When C3H8NO5P in P21/c, monoclinic is calculated with r²SCAN+rVV10, the effective mass of electrons is 10.00 m0. When Zr3SnCN in P-3m1 is calculated with r²SCAN, the absorption cross section per unit volume of a small sphere in water from 400 to 700 nm is 16 μm²/μm³ and the absorption cross section per unit volume of a small sphere in water from 700 to 1350 nm is 4.8 μm²/μm³. We ran r²SCAN on Ag4Mg2Sr in I4/mmm, tetragonal and found that its C11 is 96.0 GPa, its C12 is 52.5 GPa, its C13 is 31.1 GPa, its C33 is 96.6 GPa, its C44 is 16.9 GPa and its C66 is 23.0 GPa. When La6Bi2ON in Fm-3m is calculated with r²SCAN+rVV10, the absorption cross section per unit volume of a small sphere in water from 400 to 700 nm is 21 μm²/μm³ and the absorption cross section per unit volume of a small sphere in water from 700 to 1350 nm is 9.9 μm²/μm³. When PtRuFeNb in Pmmm, orthorhombic is calculated with r²SCAN, the bulk modulus B is 237 GPa. When WCs6As4 in P63mc, hexagonal is calculated with r²SCAN+rVV10, the per-atom electron population of the occupied As(4p) states is 4.3 and the mean energy of the filled arsenic 4p states measured from the valence band edge is -1.54 eV. When Hf4Fe5Al in P4/mmm is calculated with r²SCAN, the PDOS(EF) of hafnium 5d orbitals per eV per atom of Hf is 0.21, the PDOS(EF) of iron 3d orbitals per eV per atom of Fe is 0.26 and the PDOS(EF) of aluminum 3p orbitals per eV per atom of Al is 0.19. We ran r²SCAN+rVV10 on BiAuLa in P63/mmc, hexagonal and found that its average La Bader charge is 1.57 e, its average Au Bader charge is -0.90 e and its average Bi Bader charge is -0.67 e.